[r2SCAN meta-GGA] yttrium hafnium copper oxide Y₂Hf₂Cu₂O in I4/mmm: first-step mass gain due to Mg uptake = 1.3 %